DFT results

Pt at the Σ11 (113)[1-10] symmetric tilt grain boundary in fcc Ir (one solute atom per 0.86 nm²) was studied in r2SCAN (remark: not checked against measurements), where its free-surface segregation energy from a substitutional site in bulk Ir (negative if bound) (solute at its most stable site on either fracture surface) equals -0.77 eV.
Ir(111)/Ru(0001) (coherent interface, interfacial solute: Al) (A = 0.77 nm² per solute, coincidence lattice of 1:1 surface meshes, azimuthal rotation 0°, Ru strained by 0.5% and 0.5%) was studied in r2SCAN (remark: not checked against measurements; an idealized interface, with no sites tried inside the Ru; the conductor would break within itself first), where its free-surface segregation energy from a substitutional site in bulk Ir (negative if bound) (solute on the Ru fracture surface) equals 0.92 eV.